Calculated properties

HSE06 hybrid DFT gives FeSeO (space group P21/c) (at 15 GPa) a longest O bond length in the first coordination shell of 2.057 angstrom and a ΔV/V_0 of -7.967 %. HSE06 hybrid DFT predicts that Ba2MnP2O8 (space group C2/m) (-0.8% biaxial strain in the (001) plane) has a longest O bond length in the first coordination shell of 1.550 angstrom and a lattice strain Δd/d_0 of the (001) planes of 0.595 %. DFT (PBEsol) predicts that LiCrO2 (space group C2/m) (+1.5% biaxial strain in the (001) plane) has a longest O bond length in the first coordination shell of 2.141 angstrom and a lattice strain Δd/d_0 of the (001) planes of -0.847 %. HSE06 hybrid DFT predicts that ordered Hf0.25Ti0.75O2 (space group Immm) (+1.6% uniaxial strain along [100]) has a longest O bond length in the first coordination shell of 2.075 angstrom and a mean ε_trans of -0.532 %. r2SCAN meta-GGA predicts that Sr2ZrIrO6 (space group C2/m) (at 6 GPa) has a longest O bond length in the first coordination shell of 2.051 angstrom and a ΔV/V_0 of -3.096 %. r2SCAN meta-GGA predicts that BaPbTi2O6 (space group Amm2) (+0.8% uniaxial strain along [010]) has a longest O bond length in the first coordination shell of 1.992 angstrom and a mean ε_trans of -0.111 %. r2SCAN meta-GGA predicts that TcPt3O6 (space group Cmmm) (+1.5% biaxial strain in the (010) plane) has a longest O bond length in the first coordination shell of 2.542 angstrom and a lattice strain Δd/d_0 of the (010) planes of -1.295 %. r2SCAN meta-GGA predicts that Ba3ZrTi2O9 (space group Pmm2) (+1% biaxial strain in the (010) plane) has a longest O bond length in the first coordination shell of 2.126 angstrom and a lattice strain Δd/d_0 of the (010) planes of -0.627 %. HSE06 hybrid DFT gives Mg2VO3 (space group Immm) (+2% uniaxial strain along [010]) a longest O bond length in the first coordination shell of 2.170 angstrom and a mean ε_trans of -0.375 %. HSE06 hybrid DFT gives θ-Al2O3 (space group C2/m) (+2.4% uniaxial strain along [100]) a longest O bond length in the first coordination shell of 1.993 angstrom and a mean ε_trans of -0.646 %. r2SCAN meta-GGA gives HfSi2O6 (space group C222) (at 10 GPa) a longest O bond length in the first coordination shell of 1.594 angstrom and a ΔV/V_0 of -9.316 %. r2SCAN+rVV10 gives MoTlOCl4 (space group C2) (+3% uniaxial strain along [001]) a longest O bond length in the first coordination shell of 1.697 angstrom and a mean ε_trans of -0.996 %. HSE06+D3 gives C14H14N4O6 (space group P-1) a longest O bond length in the first coordination shell of 1.267 angstrom. r2SCAN meta-GGA predicts that HfTaTi2O8 (space group C2/m) (+1.5% biaxial strain in the (001) plane) has a longest O bond length in the first coordination shell of 2.084 angstrom and a lattice strain Δd/d_0 of the (001) planes of -1.822 %. HSE06 hybrid DFT predicts that HfGeN2O (space group Cc) (-1.5% biaxial strain in the (001) plane) has a longest O bond length in the first coordination shell of 1.911 angstrom and a lattice strain Δd/d_0 of the (001) planes of 1.322 %. DFT (PBEsol) predicts that ordered K0.5Na0.5TaO3 (space group Amm2) (at 10 GPa) has a longest O bond length in the first coordination shell of 1.971 angstrom and a ΔV/V_0 of -4.322 %. HSE06 hybrid DFT predicts that InNbP2O8 (space group C2/m) (at 3 GPa) has a longest O bond length in the first coordination shell of 1.550 angstrom and a ΔV/V_0 of -10.45 %. HSE06 hybrid DFT gives NaLa2TaO6 (space group P21/c) (-0.5% biaxial strain in the (001) plane) a longest O bond length in the first coordination shell of 1.998 angstrom and a lattice strain Δd/d_0 of the (001) planes of 0.587 %. r2SCAN meta-GGA predicts that InVO4-V (+1.6% biaxial strain in the (001) plane) has a longest O bond length in the first coordination shell of 2.347 angstrom and a lattice strain Δd/d_0 of the (001) planes of -1.342 %. HSE06+D3 predicts that C2H8MgN2O4S2 (space group P21/c) (at 2 GPa) has a longest O bond length in the first coordination shell of 0.983 angstrom and a ΔV/V_0 of -11.17 %. HSE06 hybrid DFT gives Ba2HfOS3 (space group Immm) (-1% biaxial strain in the (001) plane) a longest O bond length in the first coordination shell of 2.037 angstrom and a lattice strain Δd/d_0 of the (001) planes of 0.462 %. r2SCAN meta-GGA gives Ba2In2O5 (space group Ima2) a longest O bond length in the first coordination shell of 2.319 angstrom. HSE06+D3 predicts that C6H8N2O2 (space group P21/c) (-1% biaxial strain in the (010) plane) has a longest O bond length in the first coordination shell of 1.286 angstrom and a lattice strain Δd/d_0 of the (010) planes of 0.376 %. r2SCAN meta-GGA gives α-PbO2 (space group Pbcn) (-1.6% uniaxial strain along [001]) a longest O bond length in the first coordination shell of 2.251 angstrom and a mean ε_trans of 0.507 %.